{"compound": "ordered Mg0.5Zn0.5O", "space_group": "P3m1", "system": "aluminum incorporated on the magnesium sublattice (Al_Mg), doped at 1 in 9, biaxially strained by -1.5% in the (0001) plane", "method": "DFT (PBEsol)", "unit-cell edge length a [Å]": 3.218, "length of lattice vector c [Å]": 5.222, "⟨d⟩ from the doped site to its 4 NNs [Å]": 1.799, "relative variation of the volume per atom [%]": 0.159}
{"compound": "MoSeTe", "space_group": "P63mc", "method": "PBE+D3(BJ)", "unit-cell edge length a [Å]": 3.386, "length of lattice vector c [Å]": 13.17, "ρ_calc [g/cc]": 7.683, "mean nearest-neighbour (NN) spacing [Å]": 2.596, "average layer spacing d_avg [Å]": 6.585}